- TiSi2O6 [C2], ε_[010] = +2%, uniaxial: GGA-PBEsol hole mass (harmonic mean over directions) 2.675 m_e, energy relative to the unstrained cell 0.409 meV/atom, uniaxial stress, positive in tension 0.905 GPa
- lonsdaleite (C) [P63/mmc], +2% biaxial strain in the (0001) plane: SCC-DFTB (tight binding) hole mass (harmonic mean over directions) 0.563 m_e, energy relative to the unstrained cell 19.90 meV/atom, mean in-plane stress, positive in tension 26.85 GPa; vs measured: unstrained C (diamond, Fd-3m): hole mass 1.1 m_e (300 K)
- In3Ga2P3As2 [Imm2]: r²SCAN hole mass (harmonic mean over directions) 0.139 m_e
- MgZn7Te8 [Pm], +0.8% uniaxial strain along [100]: GGA-PBEsol hole mass (harmonic mean over directions) 0.235 m_e, energy relative to the unstrained cell 0.306 meV/atom, uniaxial stress, positive in tension 0.467 GPa
- W2SSe3 [P-3m1]: PBE+D3(BJ) hole mass (harmonic mean over directions) 0.858 m_e
- BaSnZr2O6 (barium tin zirconium oxide) [Pmm2], ε_biax = +1% in the (001) plane, all other strains zero: GGA-PBEsol (remark: doubtful) hole mass (harmonic mean over directions) 2.307 m_e
- GaInAl2N4 (gallium indium aluminum nitride) [P4/mmm], pressurized to 8 GPa: PBE+D3 (remark: doubtful) hole mass (harmonic mean over directions) 0.443 m_e
- ordered GeS0.25Se0.75 [Pm], ε = +1% along [001], all other strain components zero: LDA (remark: doubtful) hole mass (harmonic mean over directions) 0.560 m_e
- ordered Zr0.5Ti0.5O2 [Cm], (001) biaxial strain, ε = +1%: GGA-PBEsol hole mass (harmonic mean over directions) 1.599 m_e, energy relative to the unstrained cell 1.634 meV/atom, mean in-plane stress, positive in tension 2.249 GPa
- SnGeSSe [Pm], +1.5% biaxial strain in the (001) plane: rVV10 hole mass (harmonic mean over directions) 0.375 m_e, energy relative to the unstrained cell 2.555 meV/atom, mean in-plane stress, positive in tension 1.044 GPa
- ordered In0.5Ga1.5O3 [Cm], pressurized to 1.5 GPa: GGA-PBEsol (remark: doubtful) hole mass (harmonic mean over directions) 1.443 m_e
- half-Heusler LiMgP [F-43m]: PBE+D3 hole mass (harmonic mean over directions) 0.382 m_e
- HfSnGe4Si2O16 [C2/m], +1.5% [001]/[010] shear strain: GGA-PBEsol hole mass (harmonic mean over directions) 1.496 m_e, energy relative to the unstrained cell 0.862 meV/atom, shear stress 1.892 GPa
- tetragonal perovskite PbTiO3, (110) biaxial strain, ε = -3.6%: vdW-DF-cx hole mass (harmonic mean over directions) 0.512 m_e
- GeSi3O8 [C2]: r²SCAN+rVV10 hole mass (harmonic mean over directions) 2.422 m_e
- SrPbHfTiO6 [I-4], (100) biaxial strain, ε = +2%: LAK hole mass (harmonic mean over directions) 1.087 m_e
- BaSrTi2O6 (barium strontium titanium oxide) [Pm], (100) biaxial strain, ε = +0.8%: GGA-PBEsol (remark: doubtful) hole mass (harmonic mean over directions) 1.178 m_e
- AlB3N4 [Pm], -1% uniaxial strain along [100]: rev-vdW-DF2 (remark: doubtful) hole mass (harmonic mean over directions) 0.972 m_e
- Fe-Ga compound FeGa3 [P42/mnm], (001) biaxial strain, ε = +1%: GGA-PBE hole mass (harmonic mean over directions) 1.433 m_e, energy relative to the unstrained cell 1.771 meV/atom, mean in-plane stress, positive in tension 1.763 GPa
- phenacite-type Ge3N4: GGA-PBE (remark: doubtful) hole mass (harmonic mean over directions) 6.364 m_e
- ordered W0.75Mo0.25S2 [Imm2], (010) biaxial strain, ε = +0.8%: GFN1-xTB (tight binding) (remark: doubtful) hole mass (harmonic mean over directions) 1.004 m_e
- NbVO5 (niobium vanadium oxide) [Cm], ε_biax = +3% in the (001) plane, all other strains zero: rev-vdW-DF2 hole mass (harmonic mean over directions) 2.319 m_e
- tetragonal NaTaO3: GGA-PBEsol (remark: doubtful) hole mass (harmonic mean over directions) 1.646 m_e
- ordered MoS1.5Se0.5, ultrathin sheet, -0.75% uniaxial strain along the shortest lattice vector: SCAN (remark: doubtful) hole mass (harmonic mean over directions) 3.135 m_e
- Al2PAs [P3m1]: PBE+D3 hole mass (harmonic mean over directions) 0.350 m_e
- KGaF4 (potassium gallium fluoride) [I-4m2]: GGA-PBEsol hole mass (harmonic mean over directions) 3.663 m_e, shear modulus (Hill average) 13.87 GPa, Young's modulus (Hill average) 35.32 GPa, elastic constant C11 54.67 GPa, elastic constant C12 19.94 GPa
- alpha-Ga2O3 [R-3c], +1% uniaxial strain along [0001]: LDA hole mass (harmonic mean over directions) 1.302 m_e
- Zr2GeSiO8 [P-4m2], (100) biaxial strain, ε = -1.5%: GGA-PBEsol (remark: doubtful) hole mass (harmonic mean over directions) 2.748 m_e
- ordered Sn0.75Ge0.25O [C2/m], pressurized to 1.5 GPa: GLLB-SC hole mass (harmonic mean over directions) 1.288 m_e
- SrPbZr2O6 [I-42m], +3% biaxial strain in the (001) plane, other dimensions held: GGA-PBEsol hole mass (harmonic mean over directions) 1.739 m_e, energy relative to the unstrained cell 24.64 meV/atom, mean in-plane stress, positive in tension 8.935 GPa
- ordered W0.5Mo0.5S2 [Pm], (001) biaxial strain, ε = -1%: PBE+D3(BJ) hole mass (harmonic mean over directions) 0.717 m_e, energy relative to the unstrained cell 3.389 meV/atom, mean in-plane stress, positive in tension -3.024 GPa
- LaBiAl2O6 (lanthanum bismuth aluminum oxide) [P4/mmm]: GGA-PBE (remark: doubtful) hole mass (harmonic mean over directions) 1.237 m_e